Simulation summary

When Zr2CSn MAX phase(11-20) surface (P6_3/mmc) (film 8.4 angstroms in thickness) is calculated with LDA, the workfunction is 3.81 eV.